Calculated properties

[r2SCAN meta-GGA] NpB₂C (space group R-3m, rhombohedral): net spin moment = 0.79 μB/atom